{"formula": "the gas-phase reaction AsH2(OMe) → AsH3 + HCHO", "xc": "transition-state theory on ωB97M(2)//PBE0-D3(BJ)", "remark": "not checked against measurements", "log10 k∞ (s⁻¹) at 200 °C": -19.9, "log10 k∞ (s⁻¹) at 300 °C": -14.1, "log10 k∞ (s⁻¹) at 400 °C": -10.1}